Computed values

compound, space group, system, functional, remark, result
"H/Si(100)-(2×1) (two H per dimer, one on each atom)", -, "recoil ejection of Si from the surface, kick along the outward normal to the Si atom, which has 4 Si-Si bonds to the surface and lies 2.61 Å below the highest atom, 1.18 nm² cell at 0 K, one trajectory after a recoil of 12.36 eV", r2SCAN molecular dynamics, -, vertical rise Δz of Si at 55.06 fs 3.51 Å; vertical rise Δz of Si at 67.73 fs 4.03 Å; vertical rise Δz of Si at 83.13 fs 4.52 Å; vertical rise Δz of Si at 105.13 fs 5.03 Å; vertical rise Δz of Si at 140.33 fs 5.50 Å
face-centered cubic gold, -, "Ti-vacancy complex (Ti_Au–V_Au), at the energy minimum of the migration path", DFT-r2SCAN, the same calculation in PBEsol missed its lab check, defect relaxation volume -9.0 Å^3
clean molybdenum (110) surface, -, "bis(ethylbenzene)molybdenum adsorbed on a full inhibitor layer of acetic acid (bound by AcOH → C2H3O* + O* + ½ H2; 3.9 per nm²), less one molecule per cell,, slab cell with a surface area of 1.54 nm²", r2SCAN+rVV10, "not checked against measurements; the adsorbed precursor is ionized, so this holds only at about one per cell", molecular adsorption energy (negative if bound) -1.68 eV
melt-quenched amorphous InGaZnO4 (quench rate 3 K/ps), -, "O atom (bonded to 2 In and 2 Ga; 3.16 Å from the defect) at interstitial H (charge -1; as a hydroxyl; nearest metals Ga at 2.4 Å, Ga at 2.5 Å, Zn at 2.5 Å, Ga at 2.6 Å and In at 2.7 Å)", DFT-r2SCAN, "such values missed their lab check; a learned potential made the glass; metals trap two of the electrons, and in HSE06 such forms are almost never as stable as charge +1; includes a lasting rearrangement of the glass", NQCC C_Q for ¹⁷O 3.49 MHz; electric-field-gradient (EFG) asymmetry η 0.83
"ZrO2:Er (Pca2₁, 6.25% cation-site substitution, 1.56% of O sites vacant for charge balance)", -, "(001)-oriented film, ε = 0% (biaxial), one Zr30Er2O63 special quasirandom structure, monodomain, x1 along the long cell axis, x3 along P referenced to fluorite", DFT (LDA), not checked against measurements, piezoelectric tensor component e33 -1.61 C m⁻²; piezoelectric tensor component e31 -0.72 C m⁻²; piezoelectric tensor component e32 -1.60 C m⁻²; piezoelectric tensor component e15 -0.08 C m⁻²; piezoelectric tensor component e24 0.77 C m⁻²
adsorbate-free wurtzite ZnO(10-10), -, "reaction Zn* + SiBr4(g) → [1 Si in Zn's place, with 2 Br adsorbed]* + ZnBr2(g) at a top Zn atom (originally bonded to 3 O), A = 1.34 nm² per surface cell", RPBE//r2SCAN+rVV10, not checked against measurements, energy change of the conversion reaction -3.29 eV
acac* + O* → CH3C(O)CHC(CH2)O* + OH* on the Ru(0001) surface, -, acac: acetylacetonate, r2SCAN+rVV10//rev-vdW-DF2, the same calculation in rev-vdW-DF2 missed its lab check, transition-state energy relative to the separately adsorbed reactants 1.30 eV
a-HfO2 (6.7 OH/nm²), -, "inhibitor layer of isopropanol (bound by iPrOH + OH* → C3H7O* + H2O), slab cell with a surface area of 1.19 nm²", HSE06-D3(BJ)//r2SCAN+rVV10, r2SCAN+rVV10 missed its lab check on layers' densities and losses; one patch of a glass that a learned potential made, mean reaction energy of the molecules added between 0 and 0.8 per nm² -0.26 eV; mean reaction energy of the molecules added between 0.8 and 1.7 per nm² -0.28 eV; mean reaction energy of the molecules added between 1.7 and 2.5 per nm² -0.26 eV; mean reaction energy of the molecules added between 2.5 and 3.3 per nm² 0.04 eV; mean reaction energy of the molecules added between 3.3 and 4.2 per nm² -0.17 eV
nitrogen incorporated in place of oxygen in an amorphous In-Zn-O network (In-to-Zn ratio of 2 to 1), -, "at an O site with original In–O bond lengths of 2.05, 2.11 and 2.13 Å", HSE06 (relaxed in HSE06), "a learned potential made the glass; not checked against measurements, and a related check on crystals missed; one site in one model", effective Hubbard correlation energy U of the defect 0.32 eV
gas-phase dissociative ionization e⁻ + La(tBu)Cl2 → LaCl2⁺ + tBu + 2 e⁻, -, -, PBE0-D3(BJ)//ωB97X-D3(BJ), not checked against measurements, 0 K thermochemical threshold energy 8.33 eV
Zr2PbC, "P6_3/mmc, No. 194", at the r2SCAN equilibrium geometry, r2SCAN + Boltzmann transport with a constant mean free path, this method missed its lab check; so anisotropic that a polycrystal's value can lie far from the mean, "weak-field ordinary Hall coefficient at 295 K with the magnetic field along the a axis -3.10 ×10⁻¹⁰ m³/C; low-field ordinary Hall coeff. (295 K, B ∥ c, n-type negative) -2.01 ×10⁻¹⁰ m³/C; direction-averaged ordinary low-field Hall coefficient R_H at 295 K (negative for electrons) -2.74 ×10⁻¹⁰ m³/C"
single Br_Si defect in the first atomic layer of Ni/Si-terminated NiSi(111), -, b < a < c setting, rev-vdW-DF2, "this method missed its lab check on pure metals; metastable, as the impurity lies lower away from the site", "substitution energy of Br for Si (Br referenced to gas-phase HBr minus ½ H2, Si to solid Si) -0.14 eV; energy of segregation from the corresponding site 4.9 Å deep to this site (negative if favorable) -3.16 eV"
RhCl(PF3)* dissociation into RhCl* and PF3* on Rh(211), -, -, harmonic transition-state theory on rev-vdW-DF2, this method missed its lab check on barriers, "log10 of the rate constant of the forward reaction in s⁻¹ at 200 °C 9.4; log10 of the rate constant of the forward reaction in s⁻¹ at 300 °C 9.9; log10 of the rate constant of the forward reaction in s⁻¹ at 400 °C 10.2; lg(k_rev/s⁻¹) at 300 °C, site-normalised, unit coverages 8.2"
cubic boron arsenide, "F-43m, No. 216", "Si-for-B substitution (Si_B), defects of charge +1 at 1×10²⁰ cm⁻³, 300 K, single-mode relaxation time approximation, no scattering by free electrons or holes", r2SCAN + T-matrix and Boltzmann transport, this method missed its lab check on dopants that give free carriers, frequency below which phonons carry 50% of the heat 4.4 THz; phonon mean free path at 50% cumulative thermal conductivity 360 nm
atomic C adsorbed on Mo/Si-terminated tetragonal MoSi2(110), -, -, r2SCAN+rVV10//rev-vdW-DF2, the same calculation in rev-vdW-DF2 missed its lab check, reaction energy of formation from gaseous CH4 and gaseous H2 1.46 eV
clean α-Al2O3(0001) surface, -, "ordered monolayer of the carboxylic acid C13H26O2 (R-COOH → RCOO* + H*, R = dodecyl, H* on a surface anion)", r2SCAN+rVV10 on rev-vdW-DF2 geometries, this kind of calculation missed its lab check, "energetically most favorable coverage on a per-molecule basis (out of 2.56, 3.41 and 5.11) 3.41 molecules/nm²"